Computed values

reaction Ti(HN(CH3)2)(N(CH3)2)(NH)* → Ti(N(CH3)2)(NH)* + HN(CH3)2* on N/Ti-terminated TiN(100)
functional: optB88-vdW//rev-vdW-DF2
remark: the same calculation in rev-vdW-DF2 missed its lab check
forward activation barrier from the adsorbed reactant: 0.61 eV